Computed values

Compound & Space group & Case & Method & Remark & Enthalpy referenced to the fluorite-type polymorph [meV per atom] \\
\hline
niobium(IV) oxide & I4_1/amd & at 6 GPa & WC & doubtful: it includes the strain energy of another functional's geometry & -121.8 \\